HISS gives the Si-vacancy pair (Si_{As}–V_{As}) in zinc-blende GaAs [No. 216] (net spin 1 μB at charge +1 and 0 μB at charge 0) (remark: one charge is never the lowest (negative U); one vibration describes it poorly; from an extrapolated curve; such values missed their lab check) a HR factor, q = +1, starting at the q = 0 geometry of 83.